First-principles data

Crystal & Method & Remark & Result \\
\hline
InAsP (P content 87.5%)/ZnMgSe (Zn content 31.25%) heterojunction, coherently strained to (110)-oriented InP & HSE06 with spin–orbit coupling & this method failed a lab check: barrier for electrons & conduction band lineup (Zn0.3125Mg0.6875Se measured from InAs0.125P0.875) 0.560 eV \\
InAsP (P content 37.5%)/InAsP (P content 62.5%) heterojunction, coherently strained to (001)-oriented InP & HSE06 with spin–orbit coupling & - & conduction band lineup (InAs0.375P0.625 measured from InAs0.625P0.375) 0.116 eV; valence band lineup (InAs0.625P0.375 measured from InAs0.375P0.625) 0.143 eV; computed Eg(InAs0.625P0.375) 0.697 eV; computed Eg(InAs0.375P0.625) 0.956 eV \\
β-Ga2O3/β-AlIn0.25Ga0.75O3 on β-AlIn0.5Ga0.5O3(−201) & a dielectric-dependent hybrid with spin–orbit coupling & - & conduction band lineup (β-AlIn0.25Ga0.75O3 measured from β-Ga2O3) 0.687 eV; computed Eg(β-Ga2O3) 4.87 eV; computed Eg(β-AlIn0.25Ga0.75O3) 5.62 eV \\
MgS/ZnS heterojunction, coherently strained to (110)-oriented Zn0.4375Mg0.5625S & HSE06 with spin–orbit coupling & - & conduction band lineup (ZnS measured from MgS) -0.589 eV; valence band lineup (MgS measured from ZnS) -0.904 eV; computed Eg(MgS) 4.51 eV; computed Eg(ZnS) 3.01 eV \\
In0.375Al0.4375Ga0.1875As/In0.625Al0.375P0.5Sb0.5 heterojunction, coherently strained to (001)-oriented InP & HSE06 with spin–orbit coupling & - & conduction band lineup (In0.625Al0.375P0.5Sb0.5 measured from In0.375Al0.4375Ga0.1875As) 0.356 eV; valence band lineup (In0.375Al0.4375Ga0.1875As measured from In0.625Al0.375P0.5Sb0.5) -0.502 eV; computed Eg(In0.375Al0.4375Ga0.1875As) 1.28 eV; computed Eg(In0.625Al0.375P0.5Sb0.5) 1.13 eV \\
ZnCdSe (Zn content 43.75%)/Zn0.375Cd0.0625Mg0.5625S0.625Se0.375 heterojunction, coherently strained to (001)-oriented InP & HSE06 with spin–orbit coupling & - & conduction band lineup (Zn0.375Cd0.0625Mg0.5625S0.625Se0.375 measured from Zn0.4375Cd0.5625Se) 0.791 eV; valence band lineup (Zn0.4375Cd0.5625Se measured from Zn0.375Cd0.0625Mg0.5625S0.625Se0.375) 0.609 eV; computed Eg(Zn0.4375Cd0.5625Se) 1.68 eV; computed Eg(Zn0.375Cd0.0625Mg0.5625S0.625Se0.375) 3.08 eV \\
In0.375Al0.5Ga0.125As/InGaAs (In content 37.5%) heterojunction, coherently strained to (001)-oriented InP & HSE06 with spin–orbit coupling & - & conduction band lineup (In0.375Ga0.625As measured from In0.375Al0.5Ga0.125As) -0.497 eV; valence band lineup (In0.375Al0.5Ga0.125As measured from In0.375Ga0.625As) -0.277 eV; computed Eg(In0.375Al0.5Ga0.125As) 1.38 eV; computed Eg(In0.375Ga0.625As) 0.602 eV \\
GaSb/In0.625Al0.0625Ga0.3125As heterojunction, coherently strained to (001)-oriented GaSb & HSE06 with spin–orbit coupling & - & conduction band lineup (In0.625Al0.0625Ga0.3125As measured from GaSb) -0.777 eV; valence band lineup (GaSb measured from In0.625Al0.0625Ga0.3125As) 0.458 eV; computed Eg(GaSb) 0.589 eV; computed Eg(In0.625Al0.0625Ga0.3125As) 0.270 eV \\